CoAgAl (I4mm, #107), (100) facet, slab thickness = 8.7 Å by MACE-MPA-0 (machine-learned potential) => E<sub>surf</sub> 1.4 J/m²
Sc<sub>2</sub>CuS<sub>2</sub>Te<sub>2</sub>O<sub>14</sub> (P-1, #2) by hybrid DFT (HSE06) (remark: doubtful: a reported test of magnetic order or of stability may not show what is said of it) => calculated electronic band gap 4.2 eV